Calculated properties

the B1 indium mononitride(001) surface (13.9 Å thin film) was studied in rev-vdW-DF2, where its computed band gap equals 0.0 eV. As measured, bulk InN (phase not stated) has a band gap of 0.7 eV (typical value).
Within HSE06@PBE, cubic aluminium nitride (space group Fm-3m) is found to have a computed band gap of 6.0 eV. In experiments on AlN (wurtzite, P63mc), the band gap is 6.2 eV (300 K, direct).
The (0001) surface of SnO2 (space group P3121) (12.5 Å film) was studied in HSE06@PBE, where its computed band gap equals 3.1 eV. Experiment gives bulk SnO2 (tetragonal) a band gap of 3.6 eV (bulk value).
Within r2SCAN, the (0001) surface of Mn3Sn (space group P63/mmc) (8.6 Å film) is found to have a computed band gap of 0.0 eV. In the lab, bulk Mn3Sn (P63/mmc) shows a band gap of 0 eV (a metal, no gap).
the trigonal InAlCO(11-20) surface (space group P3m1) (3.4 Å thin film) was studied in PBEsol, where its computed band gap equals 0.5 eV.
Within HSE06@PBE, gallium monoarsenide is found to have a computed band gap of 1.2 eV. Experimentally, it has a band gap of 1.4 eV (zincblende).
HfZr2VSe8 (space group C2/m) was studied in PBE+D3(BJ), where its computed band gap equals 0.0 eV.
Within RPBE, cubic lithium iodide (space group Fm-3m) is found to have a computed band gap of 4.5 eV. Experimentally, LiI (Fm-3m) has a band gap of 6.1 eV (rock salt, mostly low-temperature values).